formula  system  method  remark  ¹⁷O HFC principal value Aii (lowest in magnitude) [MHz]  ¹⁷O HFC principal value Aii (second largest in magnitude) [MHz]  largest-magnitude principal value of the ¹⁷O hyperfine tensor [MHz]  core correction A1c to the ¹⁷O Fermi-contact hyperfine coupling [MHz]
α-quartz silica  phosphorus at the oxygen position, charge 0, spin 1/2, about C1 symmetry, nucleus: O with 2 Si at 1.61 Å, 2.97 Å from the atom with the most spin  HSE06  -  -8.16  -8.19  -14.7  1.43
ferroelectric orthorhombic hafnium oxide  silicon at the hafnium position, charge -1, spin 1/2, about C1 symmetry, nucleus: O with 3 Hf at 2.07 to 2.19 Å, 2.55 Å from the atom with the most spin  HSE06  the electron may be partly the host's own  -22.0  -22.0  -33.0  2.32